Calculated properties

Compound; Space group; Case; Method; Remark; Phonon-limited electrical resistivity along a at 673 K [micro-ohm cm]; b-axis phonon-limited resistivity at 673 K [micro-ohm cm]; Phonon-limited electrical resistivity along c at 673 K [micro-ohm cm]; Phonon-limited electrical resistivity at 673 K, averaged over directions [micro-ohm cm]
Lu2Ni2In; Cmmm; with the a axis shorter than b; RPBE + Boltzmann transport; the same calculation in r2SCAN missed its lab check; 27.0; 75.9; 31.8; 36.8